Simulation summary

crystal & space group & system & theory & remark & Fermi level above E_V at which the stable charge state changes between -3 and -4, for a hydrostatic volume change of -1.5% [eV] & Fermi level above E_V at which the stable charge state changes between -3 and -4, for a hydrostatic volume change of +1.5% [eV] & (-3/-4) charge transition level above the VBM at -2% biaxial strain in the (001) plane [eV] & (-3/-4) charge transition level above the VBM at +2% biaxial strain in the (001) plane [eV] & CTL (-3/-4) referenced to the valence band edge at -1% strain, uniaxial loading along [100] [eV] & CTL (-3/-4) referenced to the valence band edge at +1% strain, uniaxial loading along [100] [eV] \\
\hline
monoclinic HZO & Pc, #7 & vacancy–tungsten complex (V_Zr–W_Hf), ordered alloy, ground-state structure in each charge state & HSE & the supercell may bias an open shell's anisotropy; its two charges lie on unlike sites or axes; not checked against measurements & 4.529 & 4.453 & 4.515 & 4.525 & 4.453 & 4.517 \\